Crystal & Symmetry & Method & ΔE_f [eV atom⁻¹] \\
\hline
VCrGeC & P3̄m1, No. 164 & r2SCAN & -0.30 \\